| Formula | Space group | Method | Rigidity modulus [GPa] | Young's modulus E [GPa] | Poisson's ratio (μ) | Crystal density [g/cm^3] | Bulk modulus under hydrostatic loading [GPa] | Elastic anisotropy (universal index) | experiment |
|---|---|---|---|---|---|---|---|---|---|
| Ba3In4Bi2 | C2/m | r2SCAN+rVV10 | 17.4 | 44.3 | 0.27 | 6.79 | 30.2 | 1.5 | - |
| intermetallic Ti6MnCo5 | Immm | r2SCAN meta-GGA | 88.8 | 225 | 0.27 | 6.66 | 161 | 0.01 | - |
| Ni6Zn2C | Fm-3m | r2SCAN meta-GGA | 83.3 | 220 | 0.32 | 8.71 | 207 | 0.52 | - |
| AcIrH4 | C2/c | r2SCAN meta-GGA | 24.1 | 65.1 | 0.35 | 9.65 | 72.6 | 2.7 | - |
| manganese rhodium germanide Mn2Rh3Ge | P-3m1 | r2SCAN meta-GGA | 96.3 | 248 | 0.29 | 9.86 | 195 | 0.13 | - |
| intermetallic Sc2Mg3In | Fmmm | r2SCAN meta-GGA | 38.0 | 92.3 | 0.22 | 3.37 | 54.0 | 0.11 | - |
| intermetallic TiVMoIr | F-43m | r2SCAN meta-GGA | 120 | 311 | 0.29 | 11.1 | 248 | 0.37 | - |
| Ca3Ge2As4 | P21/c | r2SCAN meta-GGA | 36.1 | 87.8 | 0.21 | 4.24 | 51.0 | 0.27 | - |
| Ba5In4Te4S7 | Imm2 | r2SCAN+rVV10 | 17.1 | 44.4 | 0.30 | 4.94 | 36.1 | 0.64 | - |
| CsHoCdTe3 | Cmcm | r2SCAN+rVV10 | 14.9 | 36.6 | 0.23 | 6.00 | 21.1 | 0.91 | density 5.977 g/cm³ (orthorhombic, X-ray density) |
| Hf3O3N2 | Cm | r2SCAN meta-GGA | 81.0 | 213 | 0.32 | 9.08 | 194 | 0.78 | - |
| intermetallic Ta8NbMo2 | C2/m | r2SCAN meta-GGA | 67.7 | 184 | 0.35 | 14.9 | 210 | 0.07 | - |
| ZrNi9Sn2 | P4/mmm | r2SCAN meta-GGA | 88.0 | 228 | 0.30 | 9.39 | 187 | 0.39 | - |
| calcium lutetium ruthenium oxide Ca2LuRuO6 | P21/c | r2SCAN meta-GGA | 83.0 | 212 | 0.28 | 6.04 | 159 | 0.27 | - |
| Mg3Fe3(PO4)4 | P1 | r2SCAN+U | 36.1 | 94.1 | 0.30 | 3.17 | 72.1 | 0.75 | - |
| RhGaGe | Ima2 | r2SCAN meta-GGA | 55.0 | 147 | 0.33 | 8.68 | 146 | 0.28 | - |